First-principles data

MACE-MPA-0 (machine-learned potential) predicts that a neutral vacancy on the Nb sublattice (V_Nb) (site 2 of 3) in ordered Ta0.375Nb0.625 in #123 (in the niobium-rich limit, using a cell of 32 atoms) has a formation energy of 2.7 eV.